Calculated properties

[r2SCAN] Mg2Sn2AsP3 (space group C2): ε∞ (r2SCAN) = 8.49
[Boltzmann equation in r2SCAN, with Ca's mass set to 87.6] ScBiCa2O6 (space group #14), temperature: 300, mass of: Ca, mass: 87.6: orientation-averaged phonon thermal conductivity at 300 K from the Boltzmann transport equation using r²SCAN and a modified mass for one element = 3.67 W/(m K), largest principal value of the r2SCAN BTE lattice thermal conductivity tensor at 300 K with the mass of one element artificially altered = 3.99 W/(m K), minimum over directions of the lattice thermal conductivity κl at 300 K from r2SCAN Boltzmann transport with mass substitution on one element = 3.43 W/(m K), ratio of κph along the most conductive direction to that along the least conductive at 300 K with one element assigned a different mass (Boltzmann transport, r²SCAN meta-GGA) = 1.16, direction-averaged κL at 300 K without isotope scattering (r2SCAN phonon BTE, modified atomic mass for one element) = 3.68 W/(m K), average frequency-normalised phonon broadening at 300 K from Boltzmann transport in r2SCAN with a modified mass for one element = 2.96 %
[r2SCAN] Zn2Mg4La (space group #58): ratio of the second-largest to the largest principal plasma energy = 0.86, solar absorption efficiency of a flat surface = 29 %, visible light transmittance of a film 10 nm thick = 23 %, −ε′/ε″ (633 nm) = 0.86, reflectance R at λ = 633 nm = 74 %, reflectance difference between polarizations at 633 nm = 4 points
[r2SCAN+rVV10] Nb2Se9 (space group #2): bulk modulus K = 21 GPa